Computed values

PET-OMat-S (machine-learned potential) run on Rh3CoRu2 (No. 156) (remark: doubtful: the cell and its end members may not have kept one structure) finished: ΔE_mix vs. P-3m1 RuCo2 and P-3m1 RuRh2 = 17.47 meV atom⁻¹